Simulation summary

We ran r²SCANh on Cu4B12S7 (I41) and found that its theoretical energy gap is 1.91 eV.

When TiVP (P-62m) is calculated with r2SCAN meta-GGA, the theoretical energy gap is 0.00 eV.

We ran r²SCANh on KMgP (P213) and found that its theoretical energy gap is 2.01 eV.

We ran HSE06 hybrid DFT on Al3BC3 (P63) and found that its theoretical energy gap is 2.44 eV.

We ran r²SCAN+rVV10 on Ag2FeSiS4 (Pc) and found that its theoretical energy gap is 0.82 eV.

When NaFeGeO4 (Pc) is calculated with r²SCAN+U, the theoretical energy gap is 3.54 eV.

We ran HSE06 hybrid DFT on AcTeI (P4/nmm) and found that its theoretical energy gap is 1.41 eV.

We ran HSE06 hybrid DFT on TlAlSe2 (I4/mcm) and found that its theoretical energy gap is 1.07 eV.

We ran HSE06 hybrid DFT on ordered CsMg0.5Hg0.5F3 (P4/mmm) and found that its theoretical energy gap is 4.13 eV.

When CrNiRh (Cmmm) is calculated with r2SCAN meta-GGA, the theoretical energy gap is 0.00 eV.

When AgSn3SbTe5 (P3m1) is calculated with HSE06 hybrid DFT, the theoretical energy gap is 0.34 eV.

We ran r²SCAN+U on Y3Fe2O3(BO3)3 (R3) and found that its theoretical energy gap is 2.77 eV.

We ran HSE06 hybrid DFT on SrCd(CO3)2 (R-3) and found that its theoretical energy gap is 5.47 eV.

When LaHgF5 (P-6m2) is calculated with HSE06 hybrid DFT, the theoretical energy gap is 3.97 eV.

We ran r²SCAN+D4 on ordered SeBr1.5Cl0.5 (R3) and found that its theoretical energy gap is 1.87 eV.

When α-sodium aluminate is calculated with DFT (PBE), the theoretical energy gap is 4.75 eV.